compound; case; theory; remark; Bader charge of Mn at the migration saddle point [e]; total magnetic moment at the transition state of migration [μB]; NN distance of Mn (migration transition state, TS) [Å]; network deformation energy of the glass in the activated state of the diffusion hop [eV]
one Mn interstitial in FSG (SiOF) with 7% F; charge state +1, averaged over cells; r2SCAN; the glass is a bond-switching model; 1.00; 6; 2.29; 0.56